Computed values

| Formula | Space group | Theory | Remark | Mixing enthalpy (reference states: Pt and Rh, both in space group Fm-3m) [meV atom⁻¹] |
|---|---|---|---|---|
| intermetallic Rh3Pt | Pm-3m | LDA | doubtful: it includes the strain energy of another functional's geometry | -16.10 |
| intermetallic RhPt | P4/mmm | LDA | doubtful: it includes the strain energy of another functional's geometry | -14.78 |